Within Boltzmann equation in r2SCAN+rVV10, ErOBr (#166) (temperature: 300) is found to have an average lattice thermal conductivity at room temperature from the Boltzmann transport equation with r2SCAN of 12.13 W/m-K, a κ_lat along the lowest-conductivity axis (T = 300 K, BTE, r²SCAN) of 1.66 W/m-K, a ratio of the largest to the smallest principal lattice thermal conductivity at room temperature in r2SCAN with van der Waals interactions of 10.5, a mean phonon Γ/ω (r2SCAN+vdW, 300 K) of 0.9 % and an off-diagonal share of the lattice thermal conductivity at room temperature from r2SCAN Boltzmann transport of 1 %.

MgRh2O4 (P2/m) (temperature: 300, grain: 20) was studied in Boltzmann equation in r2SCAN, where its average lattice thermal conductivity at room temperature from the Boltzmann transport equation with r2SCAN equals 18.75 W/m-K, its κ_lat along the lowest-conductivity axis (T = 300 K, BTE, r²SCAN) equals 6.23 W/m-K, its anisotropy factor κ_lat(max)/κ_lat(min) at room temperature from the BTE with the r2SCAN meta-GGA equals 4.31, its average phonon linewidth-to-frequency ratio at room temperature from the Boltzmann transport equation with r2SCAN equals 1.7 %, its off-diagonal share of the lattice thermal conductivity at room temperature from r2SCAN Boltzmann transport equals 2 % and its r2SCAN lattice thermal conductivity at room temperature for a grain size of 20 nm equals 7.9 W/m-K.

Within Boltzmann equation in r2SCAN, Rb2ThO3 (#12) (temperature: 300) is found to have an average lattice thermal conductivity at room temperature from the Boltzmann transport equation with r2SCAN of 1.41 W/m-K.

AlRhO3 (R3m) (temperature: 300, grain: 20) was studied in Boltzmann equation in r2SCAN, where its average lattice thermal conductivity at room temperature from the Boltzmann transport equation with r2SCAN equals 91.84 W/m-K and its r2SCAN lattice thermal conductivity at room temperature for a grain size of 20 nm equals 18.0 W/m-K.

Tl2HfSe3 (#11) (temperature: 300) was studied in Boltzmann equation in r2SCAN+rVV10, where its average lattice thermal conductivity at room temperature from the Boltzmann transport equation with r2SCAN equals 0.69 W/m-K.

Within Boltzmann equation in r2SCAN, Be2VN3 (Cmc21) (temperature: 300, grain: 20) is found to have an average lattice thermal conductivity at room temperature from the Boltzmann transport equation with r2SCAN of 56.22 W/m-K, a κ_lat along the lowest-conductivity axis (T = 300 K, BTE, r²SCAN) of 54.11 W/m-K, an anisotropy factor κ_lat(max)/κ_lat(min) at room temperature from the BTE with the r2SCAN meta-GGA of 1.08, an average phonon linewidth-to-frequency ratio at room temperature from the Boltzmann transport equation with r2SCAN of 0.4 %, an off-diagonal share of the lattice thermal conductivity at room temperature from r2SCAN Boltzmann transport of 0.0 % and a r2SCAN lattice thermal conductivity at room temperature for a grain size of 20 nm of 13.3 W/m-K.

Within Boltzmann equation in r2SCAN, CaTh2N2Se2 (#166) (temperature: 300) is found to have an average lattice thermal conductivity at room temperature from the Boltzmann transport equation with r2SCAN of 10.14 W/m-K, a lattice thermal conductivity along the least conductive direction at room temperature (r2SCAN) of 5.78 W/m-K, a ratio of the largest to the smallest principal lattice thermal conductivity at room temperature calculated with r2SCAN of 2.1, a mean fractional phonon linewidth ⟨Γ/ω⟩ at room temperature from r²SCAN of 0.8 % and an off-diagonal share of the lattice thermal conductivity at room temperature from r2SCAN Boltzmann transport of 1 %.

Within Boltzmann equation in r2SCAN, ZnGa2TiN4 (#31) (temperature: 300) is found to have an average lattice thermal conductivity at room temperature from the Boltzmann transport equation with r2SCAN of 54.37 W/m-K, a lattice thermal conductivity along the least conductive direction at room temperature (r2SCAN) of 51.70 W/m-K, an anisotropy factor κ_lat(max)/κ_lat(min) at room temperature from the BTE with the r2SCAN meta-GGA of 1.13, an average phonon linewidth-to-frequency ratio at room temperature from the Boltzmann transport equation with r2SCAN of 0.6 % and an off-diagonal share of the lattice thermal conductivity at room temperature from r2SCAN Boltzmann transport of 0.0 %.

Li3GaAs2 (#64) (temperature: 300, grain: 50) was studied in Boltzmann equation in r2SCAN, where its average lattice thermal conductivity at room temperature from the Boltzmann transport equation with r2SCAN equals 4.98 W/m-K, its κ_lat along the lowest-conductivity axis (T = 300 K, BTE, r²SCAN) equals 3.74 W/m-K, its anisotropy factor κ_lat(max)/κ_lat(min) at room temperature from the BTE with the r2SCAN meta-GGA equals 1.56, its average phonon linewidth-to-frequency ratio at room temperature from the Boltzmann transport equation with r2SCAN equals 1.5 %, its off-diagonal share of the lattice thermal conductivity at room temperature from r2SCAN Boltzmann transport equals 6 % and its r2SCAN lattice thermal conductivity at room temperature for a grain size of 50 nm equals 2.7 W/m-K.

CaBr2 (Pbcn) (temperature: 300) was studied in Boltzmann equation in r2SCAN+rVV10, where its average lattice thermal conductivity at room temperature from the Boltzmann transport equation with r2SCAN equals 1.17 W/m-K.

Within Boltzmann equation in r2SCAN+rVV10, SmSI (#59) (temperature: 300) is found to have an average lattice thermal conductivity at room temperature from the Boltzmann transport equation with r2SCAN of 1.74 W/m-K, a κ_lat along the lowest-conductivity axis (T = 300 K, BTE, r²SCAN) of 0.39 W/m-K, a ratio of the largest to the smallest principal lattice thermal conductivity at room temperature in r2SCAN with van der Waals interactions of 6.3, a mean phonon Γ/ω (r2SCAN+vdW, 300 K) of 2.3 % and an off-diagonal share of the lattice thermal conductivity at room temperature from r2SCAN Boltzmann transport of 4 %.

Rb2Li2TiTe4 (#132) (temperature: 300) was studied in Boltzmann equation in r2SCAN+rVV10, where its average lattice thermal conductivity at room temperature from the Boltzmann transport equation with r2SCAN equals 0.54 W/m-K.